With optB88-vdW//r²SCAN+rVV10, we obtain for the reaction [C2H3O2]* + Ru(EtCp)(NC4H4) → EtCp* + [C2H3O2]Ru(NC4H4)* (Ru(EtCp)(NC4H4) = (ethylcyclopentadienyl)(pyrrolyl)ruthenium) at a full inhibitor layer of acetic acid (bound by AcOH → C2H3O2* + ½ H2; 5.6 per nm²) on bare TiN(100) surface (1.78 nm² of surface per supercell) (remark: not checked against measurements; from a constrained structure, not a true saddle; its electronic state is in doubt) a reaction barrier from the adsorbed state of 5.22 eV.
With r²SCAN+rVV10, we obtain for the reaction C2F3O2* + H2O → CF3COOH + OH* at a full inhibitor layer of CF3COOH (bound by CF3COOH + OH* → C2O2F3* + H2O; 3.4 per nm²) on amorphous SiO2 with 4.1 OH/nm² (1.45 nm² of surface per supercell) (remark: this method missed its lab check on layers' densities and losses; an unconfirmed saddle; one patch of a glass that a learned potential made; the slab has a lower form) a reaction barrier from the adsorbed state of 0.76 eV and a ΔE‡ relative to the separated reactants of 0.14 eV.
With optB88-vdW//r²SCAN+rVV10, we obtain for the reaction BuSH → SBu* + H* (by S-H scission; BuSH = butanethiol) on (-111) facet of monoclinic HfO2 bearing 2.3 terminal and 2.3 bridging hydroxyl (OH) groups per square nanometer (1.31 nm² of surface per supercell) (remark: r2SCAN+rVV10 missed its lab check on barriers) a reaction barrier from the adsorbed state of 0.13 eV and a ΔE‡ relative to the separated reactants of -1.12 eV.
With r²SCAN+rVV10, we obtain for the reaction O-H* + ZnEt2 → O-ZnEt* + C2H6 (ZnEt2 = diethylzinc) at a full inhibitor layer of aniline (bound by aniline + OH* → C6H6N* + H2O; 4.5 per nm²), less one molecule per cell, on amorphous Al2O3 with 7.2 OH/nm² (1.11 nm² of surface per supercell) (remark: not checked against measurements; crowded by its periodic images; one patch of a glass that a learned potential made; the slab has a lower form) a reaction barrier from the adsorbed state of 0.84 eV.
Calculations on the reaction O-H* + Ru(tmm)(CO)3 → O-Ru(CO)3(tmm·H)* (Ru(tmm)(CO)3 = tricarbonyl(trimethylenemethane)ruthenium) at a full inhibitor layer of butylphosphonic acid (bound by BuPO3H2 + OH* → PC4H10O3* + H2O; 3.4 per nm²), less one molecule per cell, on amorphous MoO3 with an OH density of 4.1 nm⁻², as a model of native Mo oxide (1.46 nm² of surface per supercell) with optB88-vdW//r²SCAN+rVV10 (remark: not checked against measurements; a structure isn't fully relaxed; from a constrained structure, not a true saddle; one patch of a glass that a learned potential made; the reference layer relaxed to a lower form) yield a reaction barrier from the adsorbed state of 1.59 eV.
With rev-vdW-DF2//r²SCAN+rVV10, we obtain for the reaction Si-H* + MoF6 → Si-F* + MoHF5 on β-Si3N4(0001) with a mixed termination of Si-H at 6.0 nm⁻² and NH at 6.0 nm⁻² (1.50 nm² of surface per supercell) (remark: r2SCAN+rVV10 missed its lab check on barriers; includes a rearrangement of the surface; the adsorbed molecule has a nearly broken bond) a reaction barrier from the adsorbed state of 1.65 eV.